[DFT (r2SCAN)] Pd5Fe (P-62m): Fermi-level density of states = 0.64 per eV per atom